At the TASK level, O vacancy in the vicinity of the a-Al2O3/a-ZrO2 interface (a-ZrO2 side, 3.2 Å from interface 1, site with 3 Zr nearest neighbors) (remark: one site in one model; shallow levels aren't counted; a lower structure may be missing) shows a thermodynamically stable charge state with EF at the valence band maximum of amorphous ZrO2 of 2 e and a stable charge state at the CBM of amorphous ZrO2 of 0.00 e.